With RS-DDH, we obtain for SrGa4O7 (space group #15) a calculated VBM–CBM gap of 5.78 eV.

With DD-PBE0+SOC, we obtain for BaGeS2 (space group #6) a calculated VBM–CBM gap of 1.74 eV.